Q: What does PBEsol on HSE06 geometries give for the complex formed by Zn-site Al and Zn-site Cu in B4 ZnO (charge +1, spin 1/2, about Cs symmetry, nucleus: Cu with 4 O at 1.92 to 2.18 Å, part of the defect and with the most spin) (remark: transition-metal guests' couplings missed their lab check; much of the isotropic part may be the PAW potential's error; the orbital term is left out, and may be large)?
A: The isotropic ⁶³Cu hyperfine coupling a is -165 MHz.